DFT results

r²SCAN run on VGe2Sb (R3m) finished: calculated VBM–CBM gap = 0.00 eV
HSE03 run on SnSiO4 (F-43m) finished: calculated min. direct gap = 4.540 eV
PET-OMat-S (machine-learned potential) run on Li3NbS2Te2 (Cmm2) finished: minimum optical phonon frequency ω_min at the Γ point (imaginary modes negative) = 45.17 cm⁻¹
PBE+U run on Sr2MnIn2O6 (I4/mmm) finished: largest local spin magnetic moment μ_spin = 4.000 Bohr magnetons